Fe3ScO6 (C2/c) was studied in HSE06, where its highest magnetic moment on any atom equals 3.97 μ_B, its saturation magnetic polarisation Js equals 0.00 T and its magnetic energy difference ΔE = E_other − EFM (lowest-energy other order) equals -214 meV per magnetic atom.